Simulation summary

Task: estimate the r²SCAN+rVV10 on r²SCAN geometries result for an extra Ru atom in amorphous Zr2Al2O7 (charge +2, Fermi level at mid-gap, mean over cells' lowest sites) (remark: not checked against measurements; a learned potential made the glass; the glass settled further in some cells).
Answer: solution energy relative to bulk Ru 2.48 eV and formation energy with μ_Ru set to the energy of an isolated Ru atom -4.19 eV

Q: What does CCSD(T)//ωB97X-D3(BJ) give for the dipolar dissociation (DD) channel e⁻ + SiClBr → Br⁻ + [SiCl]⁺ + e⁻ (gas phase) (remark: not checked against measurements)?
A: The thermodynamic threshold (T = 0 K) is 7.72 eV.

Task: estimate the r²SCAN result for B-doped polar orthorhombic HfO₂ (Pca2₁) with B on 12.5% of cation sites and charge-compensating vacancies on 3.12% of O sites (fully relaxed (zero stress), one Hf₂₈B₄O₆₂ SQS realization, single ferroelectric domain, Voigt axes 1 ∥ long lattice vector and 3 ∥ P counted from fluorite) (remark: not checked against measurements).
Answer: elastic stiffness constant C11 297 GPa, elastic stiffness constant C22 310 GPa, elastic stiffness constant C33 356 GPa, elastic stiffness constant C23 98 GPa, elastic stiffness constant C13 91 GPa and elastic stiffness constant C12 95 GPa

Q: What does LDA give for a (111) superlattice composed of the perovskites SrTiO₃ and BaTiO₃ (alternating 3 and 1 cation planes, zero stress) (remark: not checked against measurements)?
A: The formation energy relative to 0.75 perovskite SrTiO₃ + 0.25 perovskite BaTiO₃ is 26.3 meV per formula unit.

Q: What does r²SCAN give for an O atom (bonded to 1 In, 1 Ga and 1 Zn; 2.60 Å from the defect) at interstitial H (charge +1; as a hydroxyl; nearest metals Ga at 2.4 Å, Ga at 2.5 Å, Ga at 2.8 Å, Ga at 2.8 Å and In at 3.2 Å) in amorphous indium gallium zinc oxide with an atomic ratio of In:Ga:Zn = 2:3:1 (remark: such values missed their lab check; a learned potential made the glass)?
A: The NQCC C_Q for ¹⁷O is 4.30 MHz and the EFG tensor asymmetry is 0.41.

Task: estimate the HSE06 result for an adatom of Sb on free-standing monolayer h-BN.
Answer: lowest-energy charge state for a mid-gap Fermi level 0.00 e, upper limit of the stable charge-state range 1 e and most negative stable charge state -1 e

Q: What does r²SCAN ΔSCF give for an N atom (bonded to 1 N at 1.34 Å and 3 Ti at 1.94 to 2.01 Å; 2.6 Å from the defect's centre; 0.3 Å into the electrode from the electrode's outer plane) at interstitial F (2.3 Å into the electrode from the electrode's outer plane) in a stack of TiN(001)/amorphous HfO₂/TiN(001) with an excess of 5.2 O atoms nm⁻² (remark: atoms' shifts narrowly missed their lab check; one small model of the interface; the stack has a lower, rebuilt form; includes a wider rearrangement of the stack; atoms move off their sites; a lower structure may be missing)?
A: The N 1s binding energy relative to the Fermi level, calibrated to one measured line is 397.40 eV and the N 1s core-level shift (CLS) referenced to the mean binding energy within the electrode in the absence of the defect is 0.11 eV.

Q: What does PBEsol give for the band of the Si-H stretch of SiH bonded to three Si (one mode per cell) at the reacting site before the step Si-H* + AlMe3 → Si-AlMe2* + CH4 on Si(100)-(2×1):H with one H bonded to each Si of every dimer (cell covering 1.2 square nanometres) (remark: not checked against measurements; rough, from few k-points)?
A: The infrared intensity per cell, sum of the two in-plane polarizations is 19 km/mol.